GaHgCdCsSe4 in #5 by HSE06 hybrid DFT (remark: doubtful: it includes the strain energy of another functional's geometry) → ΔE_mix vs. I222 CsHg2GaSe4 and I222 CsCd2GaSe4 9.752 meV per atom